Crystal; Space group; Case; Method; Remark; Result
VMoSe2Te2; -; sheet, on the lattice of WMoSe2Te2; DFT-PBE; -; "D(E) averaged from about 0.2 eV below to about 0.2 eV above E_F 0.553 states/eV per atom; spin polarisation near the Fermi level -36.06 %; largest on-site spin moment 0.725 μ_B"
BaBiS2Br; I4mm, No. 107; -; PBE+D3(BJ); -; "D(E) averaged from about 0.2 eV below to about 0.2 eV above E_F 0.229 states/eV per atom; elastic constant C11 53.35 GPa; elastic constant C12 36.82 GPa; elastic constant C13 7.57 GPa; elastic constant C33 33.11 GPa; elastic constant C44 -7.84 GPa"
tin disulfide (SnS2); P6_3/mmc, No. 194; -; PBE+D3; doubtful; D(E) averaged from about 0.2 eV below to about 0.2 eV above E_F 0.089 states/eV per atom
L12 NbRu3; Pm-3m; -; DFT-PBE; -; "D(E) averaged from about 0.2 eV below to about 0.2 eV above E_F 1.152 states/eV per atom; average band velocity magnitude at E_F 4.762 10⁵ m/s"